{"compound": "two-atom system of uncharged O and Os in free space", "system": "vs. Ecm, classical scattering on the repulsive part of V(r), lowest state found", "method": "scalar-relativistic MP2", "remark": "not checked against measurements", "σm at 100 eV [Å²]": 2.68, "σm at 300 eV [Å²]": 1.73, "σm at 1000 eV [Å²]": 0.930, "σm at 3000 eV [Å²]": 0.454}
{"compound": "the first transition state in the aqueous cleavage of the Si-O bond of Si(CH3)3-OSiH3 (a cluster model of a low-k organosilicate) by acetic acid", "system": "3 further explicit waters, etchant at 1 mol/L, associative path; at this point: Si-O forms", "method": "B3LYP-D4/C-PCM", "silicon–oxygen separation along the bond to the leaving group [Å]": 1.835, "imaginary-mode frequency νi (magnitude) [1/cm]": 51, "incipient Si–O bond length [Å]": 2.183, "angle of the bond being formed to the leaving-group bond [deg]": 173}
{"compound": "substitutional fluorine impurity (F_O) in amorphous In-Ga-Zn-O of composition In:Ga:Zn = 3:1:1", "system": "at an O site with original Zn–O bonds of 2.00 and 2.06 Å and In–O bonds of 2.12 and 2.21 Å, EF at the CBM, referenced to ½F2 and ½O2", "method": "r2SCAN", "remark": "a learned potential made the glass; not checked against measurements; one site in one model", "formation energy at charge +1 [eV]": -1.32}
{"compound": "dried amorphous SiO2 surface with strained, exposed Si and a free OH density of 1.4 nm⁻²", "system": "Mo atom (in Cl4MoO; bonded to O and 4 Cl, and to O of the surface) of reacted MoOCl4 (inserted into a surface Si-O bond), adsorbed at a surface density of 0.69 × 10¹⁴ per cm²", "method": "r2SCAN on r2SCAN+rVV10 geometries", "remark": "one small patch, and a learned potential made the glass; the surface is metastable, as it has a lower form; other products may be lower; less sure, as electrons probably drifted into a level that the hole pulls down", "QTAIM charge of Mo in the presence of the core hole, including the hole's charge [e]": 2.12, "Bader electron gain ΔN of the adsorbate in response to core ionization (overestimates the transferred charge)": 0.46}